Calculated properties

At the r²SCANh level, hexagonal HI$_{2}$Nd (P6$_{3}$/mmc, #194) (sheared by +0.75% between the [11-20] and [0001] axes) shows a net magnetic moment μ of 0.75 μB per atom.